r2SCAN+rVV10 run on LiYAsH (P4/nmm, tetragonal), (102) surface plane finished: surface energy = 1.10 J/m2